[HSE06] SrMg2Sn2O7 (space group I4/mmm): calculated band gap E_g = 3.39 eV